Calculated properties

- CdSnAsP (space group I212121): HSE06 with spin–orbit coupling undoped carriers of each sign (600 K) 4.6e+15 per cm³, undoped carriers of each sign (900 K) 1.2e+17 per cm³
- PdSnS (space group Pca21): r2SCAN with spin–orbit coupling (remark: The undoped crystal's own electrons and holes change the coefficient by 10 μV/K or more up to 10¹⁹ per cm³ at 300 K, up to 10²⁰ at 600 K and up to 10²⁰ at 900 K, and the second set's often at heavier doping and lower temperature too. Those values, of which some even have their sign reversed, hang on the gap, and on giving electrons and holes the same relaxation time. r2SCAN usually makes a gap too narrow. HSE06 gives these bands a gap of 0.33 eV) undoped carriers of each sign (300 K) 6.4e+17 per cm³, undoped carriers of each sign (600 K) 1.4e+19 per cm³, undoped carriers of each sign (900 K) 5.6e+19 per cm³
- CdZnSeS (space group R3m): r2SCAN with spin–orbit coupling (remark: The undoped crystal's own electrons and holes change the coefficient by 10 μV/K or more up to 10¹⁸ per cm³ at 900 K, and the second set's often at heavier doping and lower temperature too. Those values hang on the gap, and on giving electrons and holes the same relaxation time. r2SCAN usually makes a gap too narrow. HSE06 gives these bands a gap of 1.49 eV) undoped carriers of each sign (600 K) 1e+15 per cm³, undoped carriers of each sign (900 K) 5.5e+16 per cm³
- Cu3TaSe2S2 (space group No. 35): r2SCAN with spin–orbit coupling undoped carriers of each sign (900 K) 3.1e+15 per cm³
- terbium tin sulfide Tb2SnS5 (space group No. 55): r2SCAN with spin–orbit coupling (remark: The undoped crystal's own electrons and holes change the coefficient by 10 μV/K or more up to 10¹⁹ per cm³ at 600 K and up to 10²⁰ at 900 K, and the second set's often at heavier doping and lower temperature too. Those values, of which some even have their sign reversed, hang on the gap, and on giving electrons and holes the same relaxation time. r2SCAN usually makes a gap too narrow. In the DFT code and without spin-orbit coupling, HSE06 gives these bands a gap of 0.93 eV) undoped carriers of each sign (300 K) 1.9e+15 per cm³, undoped carriers of each sign (600 K) 6e+17 per cm³, undoped carriers of each sign (900 K) 5.7e+18 per cm³
- lithium yttrium selenide LiYSe2 (space group No. 166): r2SCAN with spin–orbit coupling undoped carriers of each sign (900 K) 1e+15 per cm³
- SrYAgTe2Se (space group No. 63): r2SCAN with spin–orbit coupling (remark: The undoped crystal's own electrons and holes change the coefficient by 10 μV/K or more up to 10¹⁸ per cm³ at 900 K, and the second set's often at heavier doping and lower temperature too. Those values hang on the gap, and on giving electrons and holes the same relaxation time. r2SCAN usually makes a gap too narrow. HSE06 gives these bands a gap of 1.37 eV) undoped carriers of each sign (600 K) 1.2e+15 per cm³, undoped carriers of each sign (900 K) 8.2e+16 per cm³
- calcium gold tin selenide CaAu2SnSe4 (space group No. 23): HSE06 with spin–orbit coupling undoped carriers of each sign (900 K) 1.1e+15 per cm³
- AuGeAs (space group C2): HSE06 with spin–orbit coupling undoped carriers of each sign (300 K) 9.3e+14 per cm³, undoped carriers of each sign (600 K) 3.4e+17 per cm³, undoped carriers of each sign (900 K) 3.9e+18 per cm³
- intermetallic KMgBi (space group No. 129): HSE06 with spin–orbit coupling undoped carriers of each sign (300 K) 5e+14 per cm³, undoped carriers of each sign (600 K) 1.1e+17 per cm³, undoped carriers of each sign (900 K) 9.2e+17 per cm³
- zirconium nickel bismuth antimonide Zr3Ni4Bi2Sb2 (space group No. 121): r2SCAN with spin–orbit coupling (remark: The undoped crystal's own electrons and holes change the coefficient by 10 μV/K or more up to 10¹⁸ per cm³ at 600 K and up to 10¹⁹ at 900 K, and the second set's often at heavier doping and lower temperature too. Those values, of which some even have their sign reversed, hang on the gap, and on giving electrons and holes the same relaxation time. HSE06 gives these bands a gap of 0.59 eV) undoped carriers of each sign (300 K) 7.1e+14 per cm³, undoped carriers of each sign (600 K) 5.3e+17 per cm³, undoped carriers of each sign (900 K) 7.1e+18 per cm³
- BiTeSe3 (space group P21/m): r2SCAN with spin–orbit coupling (remark: The undoped crystal's own electrons and holes change the coefficient by 10 μV/K or more up to 10²¹ per cm³ at 300 K, up to 10²¹ at 600 K and up to 10²¹ at 900 K, and the second set's often at heavier doping and lower temperature too. Those values, of which some even have their sign reversed, hang on the overlap, and on giving electrons and holes the same relaxation time. r2SCAN can close a real gap. HSE06 gives these bands no gap) undoped carriers of each sign (300 K) 2.7e+21 per cm³, undoped carriers of each sign (600 K) 2.6e+21 per cm³, undoped carriers of each sign (900 K) 2.6e+21 per cm³
- silver bismuth oxide AgBiO2 (space group No. 11): r2SCAN with spin–orbit coupling undoped carriers of each sign (900 K) 2e+16 per cm³
- D024 TiPt3 (space group No. 194): HSE06 with spin–orbit coupling undoped carriers of each sign (300 K) 1.9e+20 per cm³, undoped carriers of each sign (600 K) 2.7e+20 per cm³, undoped carriers of each sign (900 K) 4.4e+20 per cm³
- Zn5TeSe4 (space group No. 160): r2SCAN with spin–orbit coupling (remark: The undoped crystal's own electrons and holes change the coefficient by 10 μV/K or more up to 10¹⁸ per cm³ at 900 K, and the second set's often at heavier doping and lower temperature too. Those values hang on the gap, and on giving electrons and holes the same relaxation time. r2SCAN usually makes a gap too narrow. HSE06 gives these bands a gap of 1.17 eV) undoped carriers of each sign (600 K) 9.9e+15 per cm³, undoped carriers of each sign (900 K) 1.8e+17 per cm³
- Cd5TeS4 (space group I-4m2): HSE06 with spin–orbit coupling undoped carriers of each sign (900 K) 1.7e+16 per cm³
- copper beryllium tin telluride Cu2BeSnTe4 (space group No. 82): r2SCAN with spin–orbit coupling (remark: The undoped crystal's own electrons and holes change the coefficient by 10 μV/K or more up to 10¹⁸ per cm³ at 300 K, up to 10¹⁹ at 600 K and up to 10²⁰ at 900 K, and the second set's often at heavier doping and lower temperature too. Those values, of which some even have their sign reversed, hang on the gap, and on giving electrons and holes the same relaxation time. r2SCAN usually makes a gap too narrow. HSE06 gives these bands a gap of 0.57 eV) undoped carriers of each sign (300 K) 8e+17 per cm³, undoped carriers of each sign (600 K) 8.8e+18 per cm³, undoped carriers of each sign (900 K) 2.9e+19 per cm³
- η-Ta2N3 (space group No. 62): r2SCAN with spin–orbit coupling (remark: The undoped crystal's own electrons and holes change the coefficient by 10 μV/K or more up to 10²¹ per cm³ at 300 K, up to 10²¹ at 600 K and up to 10²¹ at 900 K, and the second set's often at heavier doping and lower temperature too. Those values hang on the overlap, and on giving electrons and holes the same relaxation time. r2SCAN can close a real gap. HSE06 gives these bands no gap) undoped carriers of each sign (300 K) 6.3e+21 per cm³, undoped carriers of each sign (600 K) 6.3e+21 per cm³, undoped carriers of each sign (900 K) 6.2e+21 per cm³
- BaNiO2 (space group Cmcm): r2SCAN+U with spin–orbit coupling undoped carriers of each sign (900 K) 1.5e+16 per cm³
- Bi4Te3S3 (space group No. 160): r2SCAN with spin–orbit coupling (remark: The undoped crystal's own electrons and holes change the coefficient by 10 μV/K or more up to 10¹⁹ per cm³ at 300 K, up to 10²⁰ at 600 K and up to 10²⁰ at 900 K, and the second set's often at heavier doping and lower temperature too. Those values, of which some even have their sign reversed, hang on the gap, and on giving electrons and holes the same relaxation time. r2SCAN usually makes a gap too narrow. HSE06 gives these bands a gap of 0.03 eV) undoped carriers of each sign (300 K) 5.9e+18 per cm³, undoped carriers of each sign (600 K) 2.6e+19 per cm³, undoped carriers of each sign (900 K) 5.4e+19 per cm³
- loellingite FeAs2: r2SCAN with spin–orbit coupling (remark: The undoped crystal's own electrons and holes change the coefficient by 10 μV/K or more up to 10¹⁹ per cm³ at 600 K and up to 10²⁰ at 900 K, and the second set's often at heavier doping and lower temperature too. Those values, of which some even have their sign reversed, hang on the gap, and on giving electrons and holes the same relaxation time. r2SCAN usually makes a gap too narrow. HSE06 gives these bands a gap of 1.29 eV) undoped carriers of each sign (300 K) 1.2e+16 per cm³, undoped carriers of each sign (600 K) 5e+18 per cm³, undoped carriers of each sign (900 K) 5.2e+19 per cm³
- Hg2Ge2AsP3 (space group No. 5): r2SCAN with spin–orbit coupling (remark: The undoped crystal's own electrons and holes change the coefficient by 10 μV/K or more up to 10¹⁸ per cm³ at 300 K, up to 10¹⁹ at 600 K and up to 10¹⁹ at 900 K, and the second set's often at heavier doping and lower temperature too. Those values, of which some even have their sign reversed, hang on the gap, and on giving electrons and holes the same relaxation time. r2SCAN usually makes a gap too narrow. HSE06 gives these bands a gap of 0.49 eV) undoped carriers of each sign (300 K) 9e+16 per cm³, undoped carriers of each sign (600 K) 8.5e+17 per cm³, undoped carriers of each sign (900 K) 3e+18 per cm³
- Ge3As2P (space group No. 12): r2SCAN with spin–orbit coupling (remark: The undoped crystal's own electrons and holes change the coefficient by 10 μV/K or more up to 10¹⁸ per cm³ at 600 K and up to 10¹⁹ at 900 K, and the second set's often at heavier doping and lower temperature too. Those values hang on the gap, and on giving electrons and holes the same relaxation time. r2SCAN usually makes a gap too narrow. HSE06 gives these bands a gap of 0.98 eV) undoped carriers of each sign (600 K) 9.7e+16 per cm³, undoped carriers of each sign (900 K) 1.8e+18 per cm³
- Ag2CuSbSe4 (space group I-42m): r2SCAN with spin–orbit coupling (remark: The undoped crystal's own electrons and holes change the coefficient by 10 μV/K or more up to 10²⁰ per cm³ at 300 K, up to 10²¹ at 600 K and up to 10²¹ at 900 K, and the second set's often at heavier doping and lower temperature too. Those values hang on the overlap, and on giving electrons and holes the same relaxation time. r2SCAN can close a real gap) undoped carriers of each sign (300 K) 1.7e+20 per cm³, undoped carriers of each sign (600 K) 2.3e+20 per cm³, undoped carriers of each sign (900 K) 3.4e+20 per cm³